First-principles data

Calculations on the (001) face of tetragonal Pt₂Si with DFT (r2SCAN) yield a surface energy of 1.5 J/m2.

With r2SCAN+D4, we obtain for Nb3Te4S2 (space group C2/m) a bulk modulus of 33 GPa.

Calculations on Al16C8TeS7 (space group I-4) with r2SCANh yield a computed band gap with spin-orbit coupling of 2.04 eV, a density of 2.93 g/cm³ and an energy above competing phases of 37 meV/atom.

With a hydrogen-like model (on r2SCAN's band mass), we obtain for an Ag interstitial defect (Agᵢ) in B1 ZnO (remark: a hydrogen-like estimate) a defect's donor level, below the conduction-band bottom of 0.01 eV and a defect's deepest level, from the nearer band edge of 0.01 eV.

With learned potential, on a structure that it relaxed and DFT didn't, we obtain for the (102) face of CoNiAl₂ (space group P4/mmm, #123) (slab: large) an adsorption energy of C by a learned potential, on a structure that it relaxed and DFT didn't of 2.015 eV, an adsorption energy of CH3 by a learned potential, on a structure that it relaxed and DFT didn't of 0.48 eV and an adsorption energy of C less that of CH3 by a learned potential, on a structure that it relaxed and DFT didn't of 1.54 eV.

With DFT (r2SCAN), we obtain for the (001) face of ZrSnO₃ (space group Pbam, #55) (against: GaAs) a semilocal ionisation energy of 4.81 eV and a semilocal electron affinity of 2.18 eV.

Calculations on the (110) face of Be₂GeSiP₄ (space group I-4, #82) with r2SCAN+rVV10 yield a surface energy of 1.3 J/m2.

Calculations on LaMg₅Zn₂ (space group Immm, #71) with DFT (r2SCAN) yield a formation energy of -0.2 eV/atom.